| crystal | space group | functional | result |
|---|---|---|---|
| monoclinic Y4CNSe2 | P2/m | DFT-r2SCAN | resistivity times mean free path along worst axis 33.3 ×10⁻¹⁶ Ω m² |
| rhombohedral Zr3Rh4Zn | R-3m | DFT-r2SCAN | permittivity at 633 nm (ε1) 5.2; permittivity at 633 nm (ε2) 13 |